Computed values

r2SCAN gives tetragonal Hf$_2$Zr$_2$O (space group P4/mmm, no. 123) a density of 9.99 g/cm³, an energy above competing phases of 55 meV/atom, a cohesive energy of 6.57 eV/atom and a states at Fermi level of 0.67 per eV per atom.
r²SCAN+rVV10 predicts that trigonal Bi$_2$Pt$_2$RhTe$_4$ (space group P$\bar{3}$m1, no. 164) has a density of 10.47 g/cm³, an energy above competing phases of 93 meV/atom, a cohesive energy of 4.01 eV/atom and a states at Fermi level of 0.40 per eV per atom.
r2SCAN gives tetragonal Rb$_2$Ba$_4$Nb$_{11}$O$_{22}$ (space group I4/mmm, no. 139) a density of 6.35 g/cm³, an energy above competing phases of 9 meV/atom, a cohesive energy of 6.44 eV/atom and a states at Fermi level of 0.17 per eV per atom.
HSE06 gives Cu2NiSiTe4 (space group I-42m) a density of 5.80 g/cm³ and an energy above competing phases of 43 meV/atom.
r2SCAN predicts that orthorhombic V$_2$W$_2$O$_{11}$ (space group Pbam, no. 55) has a density of 4.93 g/cm³, an energy above competing phases of 105 meV/atom and a cohesive energy of 6.05 eV/atom.
r2SCAN predicts that ScInAl2O6 (space group P2/m) has a density of 4.47 g/cm³, an energy above competing phases of 39 meV/atom and a cohesive energy of 6.10 eV/atom.
Measurements on MnP (Pnma) find a density of 5.776 g/cm³ (X-ray). r2SCAN predicts that orthorhombic MnP (space group Pnma, no. 62) has a density of 5.78 g/cm³, an energy above competing phases of -44 meV/atom, a cohesive energy of 3.87 eV/atom and a states at Fermi level of 0.47 per eV per atom.
r²SCAN+rVV10 predicts that MgPdTe (space group F-43m) has a density of 6.75 g/cm³, an energy above competing phases of 28 meV/atom, a cohesive energy of 3.66 eV/atom and a states at Fermi level of 0.03 per eV per atom.
r²SCAN+rVV10 predicts that La6RuBi3Se2 (space group C2/m) has a density of 7.45 g/cm³, an energy above competing phases of 73 meV/atom, a cohesive energy of 5.14 eV/atom and a states at Fermi level of 0.45 per eV per atom.
r²SCAN+rVV10 gives Cd5(SH)S4Cl (space group Pmn21) a density of 4.39 g/cm³, an energy above competing phases of 25 meV/atom and a cohesive energy of 2.91 eV/atom.
Experiment gives GaAsO4 (P3121) a density of 4.2 g/cm³ (hexagonal). r2SCAN gives α-GaAsO$_4$ a density of 4.20 g/cm³, an energy above competing phases of -60 meV/atom and a cohesive energy of 4.50 eV/atom.
r2SCAN gives tetragonal Y$_3$C$_4$ (space group P4/mnc, no. 128) a density of 4.96 g/cm³, an energy above competing phases of -8 meV/atom, a cohesive energy of 6.59 eV/atom and a states at Fermi level of 0.20 per eV per atom.